Simulation summary

silicon carbodiimide nitride in Aea2, #41, point defect Au$_{\mathrm{C}}$ by DD-RSH-CAM -> shortest Au–N bond length, q = 0 1.84 Å, off-centre displacement of the Au atom at charge 0 0.49 Å, shortest Au–N bond length, q = -1 1.85 Å, off-centre displacement of the Au atom at charge -1 0.60 Å, shortest Au–N bond length, q = -2 1.91 Å, off-centre displacement of the Au atom at charge -2 0.58 Å
Al7BN8 in Cm, Au on Al's site, an ordered alloy, on the 4b site with 4 N neighbours at a mean 1.90 Å by DD-RSH-CAM -> shortest Au–N bond length, q = -2 2.10 Å, off-centre displacement of the Au atom at charge -2 0.49 Å